DFT results

With DFT-PBEsol, we obtain for Zr at the Ba position in Ba₂SrInO (space group No. 123) (1/12 substitution) an electronic density of states near the Fermi level (within about 0.4 eV) of 0.596 states/eV per atom. Calculations on B₆C (space group No. 166) with r²SCAN+D3(BJ)-ATM yield an electronic density of states near the Fermi level (within about 0.4 eV) of 0.148 states/eV per atom. With DFT (LDA), we obtain for As substituting for Pt in A15 Mo3Pt (space group Pm-3n) (1 in 8) an electronic density of states near the Fermi level (within about 0.4 eV) of 0.925 states/eV per atom. With DFT-r2SCAN, we obtain for a neutral Co-site vacancy (site 2 of 3) in Co₅PdNi₆ (space group No. 65) (supercell of 36 atoms) an electronic density of states near the Fermi level (within about 0.4 eV) of 0.878 states/eV per atom, a DOS spin polarization near EF of -69.90 %, a total magnetic moment per cell of 40.86 μB and a maximum spin magnetic moment on a single atom of 2.104 μB. Calculations on a neutral C interstitial in AgIn₄ (space group No. 139) (supercell of 25 atoms) with DFT-r2SCAN (remark: doubtful) yield an electronic density of states near the Fermi level (within about 0.4 eV) of 0.366 states/eV per atom. With DFT-PBEsol, we obtain for Br substituting for P in MnP-type WP (space group Pnma) (1 in 16) an electronic density of states near the Fermi level (within about 0.4 eV) of 0.520 states/eV per atom. With r²SCAN+rVV10, we obtain for a neutral Sb-on-Sn antisite defect in SnSbTe₃ (space group No. 2) (supercell of 30 atoms) an electronic density of states near the Fermi level (within about 0.4 eV) of 0.383 states/eV per atom. Calculations on Zr₆MnIn₂ (space group No. 189) with DFT-HSE06 yield an electronic density of states near the Fermi level (within about 0.4 eV) of 0.816 states/eV per atom. Calculations on Ir₄Ag₃ (space group No. 69) with DFT-HSE06 yield an electronic density of states near the Fermi level (within about 0.4 eV) of 0.446 states/eV per atom. Calculations on Zn at the In position in AuAg₃In (space group No. 160) (1/7 substitution) with DFT-r2SCAN yield an electronic density of states near the Fermi level (within about 0.4 eV) of 0.303 states/eV per atom. With DFT-PBEsol, we obtain for a neutral Ge-site vacancy in CaPdPtGe₂ (space group No. 119) (supercell of 25 atoms) an electronic density of states near the Fermi level (within about 0.4 eV) of 0.438 states/eV per atom. With vdW-DF3-opt2, we obtain for a neutral O-site vacancy in La₄In₂O (space group No. 139) (supercell of 35 atoms) an electronic density of states near the Fermi level (within about 0.4 eV) of 1.016 states/eV per atom. With HSE12, we obtain for Pd₂Si (palladium silicide) (space group No. 157) an electronic density of states near the Fermi level (within about 0.4 eV) of 0.162 states/eV per atom. With HSEsol, we obtain for Zr at the Hf position (site 1 of 2) in Hf₂TiNbSi₈ (space group No. 6) (1/4 substitution) an electronic density of states near the Fermi level (within about 0.4 eV) of 0.271 states/eV per atom. With DFT-HSE06, we obtain for Au at the Pt position in BaPtN (space group No. 131) (1/8 substitution) an electronic density of states near the Fermi level (within about 0.4 eV) of 0.273 states/eV per atom. Calculations on NiCuIn₃ (space group No. 156) with r²SCAN+SOC yield an electronic density of states near the Fermi level (within about 0.4 eV) of 0.244 states/eV per atom.